Computed values

crystal, symmetry, functional, result
Sb2Te2S, "R-3m, No. 166", r2SCAN+rVV10, energy of formation -0.19 eV per atom
Sr3(BO3)2, "R-3c, No. 167", derived from the RPA on formation and cohesion (on r2SCAN's orbitals), formation energy per O atom by the RPA -5.76 eV